crystal & symmetry & case & functional & remark & energy of the true interstitial relative to the lowest-energy configuration, in which it occupies a host site [eV] \\
\hline
NbB$_2$ & P6/mmm & Au interstitial migration & r2SCAN & not checked against measurements; the ideal crystal is unstable in this method & 4.60 \\
Nb2N & P-31m & Ta migration by the interstitial mechanism & r2SCAN & not checked against measurements; a lower, disordered structure isn't counted & 0.32 \\
V$_2$N & P-31m & Ti interstitial migration & optB86b-vdW on r2SCAN geometries & not checked against measurements & 0.74 \\